Simulation summary

| formula | system | theory | remark | result |
|---|---|---|---|---|
| gaseous InEt(hmds) | name: (bis(trimethylsilyl)amido)(ethyl)indium | G0W0@ωB97X-D3(BJ)//ωB97X-D3(BJ) | not checked against measurements | binding energy of occupied level 13 (counted from the highest, with levels of like energy grouped) 13.3 eV; binding energy of occupied level 14 (counted from the highest, with levels of like energy grouped) 13.6 eV; binding energy of occupied level 15 (counted from the highest, with levels of like energy grouped) 14.0 eV; binding energy of occupied level 16 (counted from the highest, with levels of like energy grouped) 14.3 eV; binding energy of occupied level 17 (counted from the highest, with levels of like energy grouped) 14.5 eV; binding energy of occupied level 18 (counted from the highest, with levels of like energy grouped) 15.1 eV |
| gaseous Ru(acac)2(CO) | name: bis(acetylacetonato)(carbonyl)ruthenium | G0W0@ωB97X-D3(BJ)//ωB97X-D3(BJ) | not checked against measurements | binding energy of occupied level 13 (counted from the highest, with levels of like energy grouped) 13.7 eV; binding energy of occupied level 14 (counted from the highest, with levels of like energy grouped) 14.1 eV; binding energy of occupied level 15 (counted from the highest, with levels of like energy grouped) 14.2 eV; binding energy of occupied level 16 (counted from the highest, with levels of like energy grouped) 14.3 eV; binding energy of occupied level 17 (counted from the highest, with levels of like energy grouped) 14.3 eV; binding energy of occupied level 18 (counted from the highest, with levels of like energy grouped) 14.6 eV |
| gaseous WO(NH2) | name: amidooxotungsten | G0W0@ωB97X-D3(BJ)//ωB97X-D3(BJ) | not checked against measurements | binding energy of occupied level 13 (counted from the highest, with levels of like energy grouped) 27.7 eV |
| gaseous FeCp | name: (cyclopentadienyl)iron | G0W0@ωB97X-D3(BJ)//ωB97X-D3(BJ) | not checked against measurements; a ground state's spin is unsure | binding energy of occupied level 13 (counted from the highest, with levels of like energy grouped) 14.1 eV; binding energy of occupied level 14 (counted from the highest, with levels of like energy grouped) 14.1 eV; binding energy of occupied level 15 (counted from the highest, with levels of like energy grouped) 17.8 eV; binding energy of occupied level 16 (counted from the highest, with levels of like energy grouped) 17.9 eV; binding energy of occupied level 17 (counted from the highest, with levels of like energy grouped) 18.2 eV; binding energy of occupied level 18 (counted from the highest, with levels of like energy grouped) 22.7 eV |
| gaseous TaF5(PMe3) | name: pentafluoro(trimethylphosphine)tantalum | G0W0@ωB97X-D3(BJ)//ωB97X-D3(BJ) | not checked against measurements | binding energy of occupied level 13 (counted from the highest, with levels of like energy grouped) 16.7 eV; binding energy of occupied level 14 (counted from the highest, with levels of like energy grouped) 16.9 eV; binding energy of occupied level 15 (counted from the highest, with levels of like energy grouped) 18.9 eV; binding energy of occupied level 16 (counted from the highest, with levels of like energy grouped) 23.5 eV; binding energy of occupied level 17 (counted from the highest, with levels of like energy grouped) 25.4 eV; binding energy of occupied level 18 (counted from the highest, with levels of like energy grouped) 35.5 eV |
| gaseous Hf(OMe)4(PH3) | name: tetramethoxo(phosphine)hafnium | G0W0@ωB97X-D3(BJ)//ωB97X-D3(BJ) | not checked against measurements | binding energy of occupied level 13 (counted from the highest, with levels of like energy grouped) 15.4 eV; binding energy of occupied level 14 (counted from the highest, with levels of like energy grouped) 21.4 eV; binding energy of occupied level 15 (counted from the highest, with levels of like energy grouped) 21.5 eV; binding energy of occupied level 16 (counted from the highest, with levels of like energy grouped) 29.6 eV |
| gaseous BrF4 | name: bromine tetrafluoride | G0W0@ωB97X-D3(BJ)//ωB97X-D3(BJ) | not checked against measurements | binding energy of occupied level 13 (counted from the highest, with levels of like energy grouped) 28.3 eV; binding energy of occupied level 14 (counted from the highest, with levels of like energy grouped) 37.0 eV; binding energy of occupied level 15 (counted from the highest, with levels of like energy grouped) 37.7 eV; binding energy of occupied level 16 (counted from the highest, with levels of like energy grouped) 38.8 eV |
| gaseous Zr(MeCp) | name: (methylcyclopentadienyl)zirconium | G0W0@ωB97X-D3(BJ)//ωB97X-D3(BJ) | not checked against measurements; a ground state's spin is unsure | binding energy of occupied level 13 (counted from the highest, with levels of like energy grouped) 16.6 eV; binding energy of occupied level 14 (counted from the highest, with levels of like energy grouped) 17.5 eV; binding energy of occupied level 15 (counted from the highest, with levels of like energy grouped) 17.9 eV; binding energy of occupied level 16 (counted from the highest, with levels of like energy grouped) 21.2 eV; binding energy of occupied level 17 (counted from the highest, with levels of like energy grouped) 22.2 eV; binding energy of occupied level 18 (counted from the highest, with levels of like energy grouped) 23.7 eV |
| gaseous W(CO)5(thf) | name: pentacarbonyl(tetrahydrofuran)tungsten | G0W0@ωB97X-D3(BJ)//ωB97X-D3(BJ) | not checked against measurements | binding energy of occupied level 13 (counted from the highest, with levels of like energy grouped) 15.4 eV; binding energy of occupied level 14 (counted from the highest, with levels of like energy grouped) 15.9 eV; binding energy of occupied level 15 (counted from the highest, with levels of like energy grouped) 15.9 eV; binding energy of occupied level 16 (counted from the highest, with levels of like energy grouped) 16.1 eV; binding energy of occupied level 17 (counted from the highest, with levels of like energy grouped) 17.5 eV; binding energy of occupied level 18 (counted from the highest, with levels of like energy grouped) 18.0 eV |
| gaseous SnMe2Br | name: bromodimethyltin | G0W0@ωB97X-D3(BJ)//ωB97X-D3(BJ) | not checked against measurements | binding energy of occupied level 13 (counted from the highest, with levels of like energy grouped) 22.5 eV; binding energy of occupied level 14 (counted from the highest, with levels of like energy grouped) 23.3 eV |
| gaseous WCl5(py) | name: pentachloro(pyridine)tungsten | G0W0@ωB97X-D3(BJ)//ωB97X-D3(BJ) | not checked against measurements | binding energy of occupied level 13 (counted from the highest, with levels of like energy grouped) 13.4 eV; binding energy of occupied level 14 (counted from the highest, with levels of like energy grouped) 13.8 eV; binding energy of occupied level 15 (counted from the highest, with levels of like energy grouped) 14.0 eV; binding energy of occupied level 16 (counted from the highest, with levels of like energy grouped) 14.5 eV; binding energy of occupied level 17 (counted from the highest, with levels of like energy grouped) 15.1 eV; binding energy of occupied level 18 (counted from the highest, with levels of like energy grouped) 15.9 eV |
| gaseous Zr(OiPr)2 | name: diisopropoxozirconium | G0W0@ωB97X-D3(BJ)//ωB97X-D3(BJ) | not checked against measurements; a ground state's spin is unsure; spin-contaminated | binding energy of occupied level 13 (counted from the highest, with levels of like energy grouped) 19.2 eV; binding energy of occupied level 14 (counted from the highest, with levels of like energy grouped) 19.4 eV; binding energy of occupied level 15 (counted from the highest, with levels of like energy grouped) 22.6 eV; binding energy of occupied level 16 (counted from the highest, with levels of like energy grouped) 24.4 eV; binding energy of occupied level 17 (counted from the highest, with levels of like energy grouped) 29.8 eV; binding energy of occupied level 18 (counted from the highest, with levels of like energy grouped) 36.6 eV |